First-principles data

FePt(001) on a GaAs(110) substrate was studied in r2SCAN+rVV10 with HSE06 band edges (remark: this method failed a lab check: a barrier's change between two metals on one substrate), where its barrier height Φ_Bn equals 0.671 eV and its barrier height Φ_Bp equals 0.635 eV.
Within r2SCAN, an a-Al0.8Sc0.2O0.91N0.39/GaN stack (remark: a learned potential made the glass) is found to have an insulator density of 3.08 g/cm³ and an optical dielectric constant of the insulator of 3.48.
Within r2SCAN, an a-SiO1.71N0.19/4H-SiC stack (remark: a learned potential made the glass) is found to have an insulator density of 2.29 g/cm³ and an optical dielectric constant of the insulator of 2.27.
Within r2SCAN+rVV10, W2C(101) on top of RbDyO2(0001) (remark: this method failed a lab check: work of separation) is found to have a work of interfacial separation of 0.436 J/m2.
a KxNa1−xTaO3 (x = 0.5)/YScO3 heterostructure (substrate: Ba0.5Pb0.5TiO3(001)) was studied in a dielectric-dependent hybrid with spin–orbit coupling (remark: this method failed a lab check: barrier for electrons), where its conduction band discontinuity ΔE_c (positive if higher in YScO3) equals 2.85 eV.
Within r2SCAN+rVV10, CaTe(100) on top of HgCdTe2(001) [zincblende (100)] is found to have a work of interfacial separation of 0.554 J/m2, a minimum distance across the interface d_min of 3.23 Å and an interface dipole of -0.584 eV.
Ti3InN(100) on top of MgAl2O4(100) was studied in r2SCAN+rVV10, where its minimum distance across the interface d_min equals 1.83 Å.
F-43m BP(100) on C2/c GdNbO4(110) was studied in r2SCAN+rVV10 with HSE06 band edges (remark: 4f levels left out), where its valence band discontinuity ΔE_v (positive if higher in BP) equals 3.50 eV and its conduction band discontinuity ΔE_c (positive if higher in BP) equals 0.258 eV.
Within r2SCAN+rVV10, F-43m GaN(110) on Fm-3m GeTe(100) is found to have a work of interfacial separation of 1.02 J/m2, a minimum distance across the interface d_min of 1.97 Å and an interface dipole of 0.0291 eV.
Within r2SCAN+rVV10 with HSE06 band edges, Fm-3m CdO(100) on P42/mnm SnO2(100), fit 2 is found to have a valence band discontinuity ΔE_v (positive if higher in CdO) of 1.43 eV and a conduction band discontinuity ΔE_c (positive if higher in CdO) of -0.546 eV.
TiN(100) on an AlGa3N4(010) [wurtzite (11-20)] substrate was studied in r2SCAN+rVV10 with HSE06 band edges (remark: this method failed a lab check: a barrier's change between two metals on one substrate), where its barrier height Φ_Bn equals 1.06 eV and its barrier height Φ_Bp equals 2.67 eV.
Sn(101) on top of BAs(110), fit 3 was studied in r2SCAN+rVV10 (remark: this method failed a lab check: work of separation), where its work of interfacial separation equals 1.29 J/m2.
Ta5B6(010) on top of Ag2O3(110) was studied in r2SCAN+rVV10, where its minimum distance across the interface d_min equals 1.26 Å.
Pm-3m NdCd(111) on Fddd TiSi2(010), fit 3 was studied in r2SCAN+rVV10, where its work of interfacial separation equals 2.48 J/m2, its minimum distance across the interface d_min equals 2.66 Å and its junction contact potential equals -1.72 eV.
Within r2SCAN+rVV10, PaN(111) on top of body-centered cubic W(110), fit 2 is found to have a work of interfacial separation of 4.42 J/m2, a minimum distance across the interface d_min of 2.74 Å and a junction contact potential of -1.65 eV.
Within r2SCAN+rVV10 with HSE06 band edges, the ZrSe3(001)/zinc-blende BN(100) heterointerface is found to have a valence band discontinuity ΔE_v (positive if higher in ZrSe3) of 0.889 eV and a conduction band discontinuity ΔE_c (positive if higher in ZrSe3) of -3.96 eV.